First-principles data

| crystal | system | functional | remark | binding energy Eb of the iridium 4f7/2 level with respect to the Fermi energy after calibration to one experimental line [eV] | iridium 4f7/2 core-electron binding energy shift (ΔCEBE) from the same level in the substrate [eV] | initial-state contribution to the Ir 4f7/2 core-level shift relative to the substrate peak [eV] | Ir 4f7/2 final-state shift vs. the substrate line [eV] |
|---|---|---|---|---|---|---|---|
| Ir(111), with a quarter layer of O in fcc hollows (2×2) | surface Ir atom (bonded to H, O and 9 Ir; 1.2 Å below the adsorbate-free surface's top heavy atom; one of 2 alike) beside reacted SiH4 (split into SiH2 (on Ir and O) and 2 × H (on Ir)), coverage 0.98 per nm² | r2SCAN ΔSCF on r2SCAN+rVV10 geometries | its lab check passed, but had no case like this; other products may be lower | 60.62 | -0.19 | -0.22 | 0.03 |